Nb-Ga compound Nb8Ga in Fmmm, no. 69 by r2SCAN => ε_2 at 0.5 eV excluding the intraband (Drude) term 172, ε_2 at 0.75 eV excluding the intraband (Drude) term 113, ε_2 at 1 eV excluding the intraband (Drude) term 78, ε_2 at 1.25 eV excluding the intraband (Drude) term 54, ε_2 at 1.5 eV excluding the intraband (Drude) term 38, ε_2 at 2 eV excluding the intraband (Drude) term 23
CePd2Sn4 in Cmcm by r2SCAN => per-atom electron population of the occupied Ce(5d) states 2.2, DOS-weighted average of E − E_F over occupied Ce 5d states -2.20 eV, per-atom electron population of the occupied Ce(4f) states 1.2, DOS-weighted average of E − E_F over occupied Ce 4f states -0.45 eV, per-atom electron population of the occupied Pd(4d) states 9.3, DOS-weighted average of E − E_F over occupied Pd 4d states -3.60 eV
strontium vanadium nitride (Sr3VN3) in P6_3/m, no. 176 by r2SCAN => principal EFG component V_zz at the Sr site 9.77 ×10²¹ V/m², (V_xx − V_yy)/V_zz at the Sr site 0.01, magnitude of C_Q(Sr) 72.1 MHz, highest ν_NQR(Sr) 12.0 MHz, principal EFG component V_zz at the V site 12.9 ×10²¹ V/m², (V_xx − V_yy)/V_zz at the V site 0.00
Tl2Re3S6 in C2/c by r2SCAN => per-atom electron population of the occupied Tl(6s) states 1.9, Tl 6s-band center vs. VBM (occupied states) -4.75 eV, per-atom electron population of the occupied Tl(6p) states 0.9, per-atom electron population of the occupied Re(5d) states 5.5, Re 5d-band center vs. VBM (occupied states) -3.48 eV, per-atom electron population of the occupied S(3p) states 4.4
Ca2MoO4F in C2/m, no. 12 by HSE06 => calculated VBM–CBM gap 2.8 eV
K3SrNi2F9 in P-3m1 by r²SCAN+U shifted to the HSE06 gap => refractive index at 589 nm (E ⊥ c) 1.47, real part of the refractive index for E ∥ c at 589 nm 1.48
TiVMo2 in P4/mmm by r2SCAN => mean atoms-in-molecules (AIM) charge on Ti 1.09 e, mean atoms-in-molecules (AIM) charge on V 0.62 e, mean atoms-in-molecules (AIM) charge on Mo -0.85 e
thallium neodymium promethium selenide (Tl3Nd2PmSe6) in C2/m, no. 12 by r²SCAN+rVV10 => Se 4p-band center vs. VBM (occupied states) -2.50 eV
calcium nickel vanadium oxide (Ca2NiVO6) in P2_1/m, no. 11 by r²SCAN+U => Ca-3d N(E_F) per eV per Ca atom 0.008, Ni-3d N(E_F) per eV per Ni atom 0.33, V-3d N(E_F) per eV per V atom 0.040, O-2p N(E_F) per eV per O atom 0.18
Y8NSe3S4 in R-3m, no. 166 by r2SCAN => heat of formation -2.1 eV/atom
La-Rh-Ga compound LaRh6Ga12 in R-3m, no. 166 by r2SCAN => ε_2 at 0.5 eV excluding the intraband (Drude) term 71, ε_2 at 0.75 eV excluding the intraband (Drude) term 40, ε_2 at 1 eV excluding the intraband (Drude) term 35, ε_2 at 1.25 eV excluding the intraband (Drude) term 31, ε_2 at 1.5 eV excluding the intraband (Drude) term 23, ε_2 at 2 eV excluding the intraband (Drude) term 18
RbAm2Cl6 in P-31m by r²SCAN+rVV10 => size of the spin moment per americium atom with spin-orbit interaction included 5.98 μ_B, total spin magnetic moment with spin-orbit coupling 12.71 μB per formula unit